Computed values

1. rhombohedral ordered Cd0.5Zn0.5Te0.5Se0.5 (R3m, rhombohedral): r2SCAN meta-GGA r2SCAN-BTE phonon thermal conductivity at 300 K, maximised over all directions 7.25 W/mK
2. tetragonal silver indium tin selenide (AgInSnSe4) (I-4, tetragonal): r²SCAN+rVV10 r2SCAN-BTE phonon thermal conductivity at 300 K, maximised over all directions 2.04 W/mK
3. cubic Mg3N2: r2SCAN meta-GGA r2SCAN-BTE phonon thermal conductivity at 300 K, maximised over all directions 14.47 W/mK
4. orthorhombic Ca3(BO3)2 (Pnnm, orthorhombic), temperature: 300: r2SCAN meta-GGA r2SCAN-BTE phonon thermal conductivity at 300 K, maximised over all directions 7.91 W/mK, directionally averaged lattice thermal conductivity κl at 300 K for a monoisotopic composition (Peierls–Boltzmann equation, r2SCAN) 7.28 W/mK, relative weight of four-phonon processes in the scattering of heat-conducting phonons at 300 K (r2SCAN Boltzmann transport) 6.0 %, thermal-conductivity-weighted median phonon mean free path at 300 K from r2SCAN BTE calculations 31.0 nm, BTE-calculated LTC along the a axis at 300 K using r2SCAN 6.85 W/mK, lattice contribution to the thermal conductivity along b at 300 K (Boltzmann transport, r2SCAN meta-GGA) 7.91 W/mK
5. orthorhombic Te2SO7 (Pmn21, orthorhombic): r²SCAN+rVV10 r2SCAN-BTE phonon thermal conductivity at 300 K, maximised over all directions 2.09 W/mK
6. MgAl2SiN4 (I-42m): r²SCAN+rVV10 r2SCAN-BTE phonon thermal conductivity at 300 K, maximised over all directions 127.81 W/mK
7. orthorhombic ZnGeAsP (I212121, orthorhombic): r2SCAN meta-GGA r2SCAN-BTE phonon thermal conductivity at 300 K, maximised over all directions 23.13 W/mK
8. tetragonal zircon BiVO4 (I41/amd, tetragonal): r2SCAN meta-GGA r2SCAN-BTE phonon thermal conductivity at 300 K, maximised over all directions 2.48 W/mK
9. MgZnO2 (I-42d): r2SCAN meta-GGA r2SCAN-BTE phonon thermal conductivity at 300 K, maximised over all directions 30.66 W/mK
10. cubic zinc beryllium selenide (ZnBe3Se4) (P-43m, cubic): r2SCAN meta-GGA r2SCAN-BTE phonon thermal conductivity at 300 K, maximised over all directions 28.06 W/mK
11. tetragonal cesium silver zirconium selenide (Cs2Ag2ZrSe4) (P42/mcm, tetragonal), temperature: 300: r²SCAN+rVV10 r2SCAN-BTE phonon thermal conductivity at 300 K, maximised over all directions 0.93 W/mK, directionally averaged lattice thermal conductivity κl at 300 K for a monoisotopic composition (Peierls–Boltzmann equation, r2SCAN) 0.82 W/mK, relative weight of four-phonon processes in the scattering of heat-conducting phonons at 300 K (r2SCAN Boltzmann transport) 13.0 %, thermal-conductivity-weighted median phonon mean free path at 300 K from r2SCAN BTE calculations 17.0 nm, BTE-calculated LTC along the a axis at 300 K using r2SCAN 0.93 W/mK, lattice contribution to the thermal conductivity along b at 300 K (Boltzmann transport, r2SCAN meta-GGA) 0.93 W/mK
12. monoclinic zinc beryllium selenide (ZnBe2Se3) (Cc, monoclinic): r2SCAN meta-GGA r2SCAN-BTE phonon thermal conductivity at 300 K, maximised over all directions 20.38 W/mK